GGA-PBEsol run on tetragonal SnPb4SSe4(100) surface (space group I4/m, tetragonal), film thickness 9.5 Å finished: conduction band minimum below the vacuum level = 3.81 eV
PET-OMAD-S (machine-learned potential) run on monoclinic CuAu3 (space group C2/m, monoclinic), Pt_Au (site 2 of 3), on 1 of 24 sublattice sites finished: energy of substitution = -0.06 eV
PBE0 run on monoclinic Ga2Al3N3As2 (space group C2, monoclinic) (remark: doubtful: it includes the strain energy of another functional's geometry) finished: mixing energy relative to Ga5N3As2 and Al5N3As2 in the C2 structure = 33.89 meV atom⁻¹
SevenNet-l3i5 (machine-learned potential) run on trigonal Al3InP2Sb2 (space group P3m1, trigonal) (remark: without LO-TO splitting) finished: maximum zone-center phonon frequency (no LO-TO splitting) = 420 cm-1
GGA-PBEsol run on In6PSb5 (space group C2/m) finished: volume = 26.3 Å3/atom
r²SCAN+SOC run on LaPdP (space group P63/mmc) (remark: doubtful) finished: density of states N(E) averaged over approximately EF ± 0.4 eV = 0.297 states/eV per atom
r²SCAN run on monoclinic Zn3Ni7 (space group C2/m, monoclinic), Al_Ni (site 2 of 4), doped with 7.14% aluminum finished: density of states N(E) averaged over approximately EF ± 0.4 eV = 0.725 states/eV per atom, spin polarization P close to the Fermi level = -34.86 %, total magnetization of the cell = 3.122 Bohr magnetons, largest local magnetic moment (spin contribution) = 0.441 Bohr magnetons
HSE run on rhombohedral SnAl2CdO6 (space group R3, rhombohedral), Va_Cd (q = 0), 40-atom cell, chemical potentials of the pure elements (remark: doubtful: it includes the strain energy of another functional's geometry) finished: formation energy E_f = 6.35 eV